Simulation summary

r2SCAN+rVV10 run on potassium tin trichloride (KSnCl3) (P212121) finished: depth of the self-trapped hole's level = 2.20 eV, hole self-trapping energy = 0.84 eV
r2SCAN run on BiO5PPb (P-1) finished: depth of the self-trapped hole's level = 1.88 eV, hole self-trapping energy = 0.74 eV
r2SCAN+rVV10 run on Cs2S2O3·H2O (C2/m) finished: depth of the self-trapped hole's level = 1.48 eV, hole self-trapping energy = 0.65 eV
r2SCAN+rVV10 run on Cs3I9Sc2 (P63/mmc) finished: depth of the self-trapped hole's level = 1.32 eV, hole self-trapping energy = 0.32 eV
r2SCAN run on Be2Na2O3 (P21/c) finished: depth of the self-trapped hole's level = 2.60 eV, hole self-trapping energy = 0.86 eV
r2SCAN run on PbBrF (P4/nmm) finished: depth of the self-trapped hole's level = 1.66 eV, hole self-trapping energy = 0.39 eV
r2SCAN run on B2F8RbTl (R-3m) finished: depth of the self-trapped hole's level = 3.71 eV, hole self-trapping energy = 1.52 eV
r2SCAN run on thallium(I) metaphosphate (TlPO3) (P21/c) finished: depth of the self-trapped hole's level = 2.73 eV, hole self-trapping energy = 1.13 eV
r2SCAN run on K4Ti2(PO4)F9 (P21/c) finished: depth of the self-trapped hole's level = 3.10 eV, hole self-trapping energy = 1.48 eV, hole hopping barrier = 0.55 eV
r2SCAN run on O2RbSm (R-3m) finished: depth of the self-trapped hole's level = 1.33 eV, hole self-trapping energy = 0.48 eV
r2SCAN run on dibarium diphosphate (Ba2P2O7) (Pnma) finished: depth of the self-trapped hole's level = 2.31 eV, hole self-trapping energy = 0.88 eV
r2SCAN run on Na2Y(CO3)2(OH) (C2/c) finished: depth of the self-trapped hole's level = 2.91 eV, hole self-trapping energy = 1.30 eV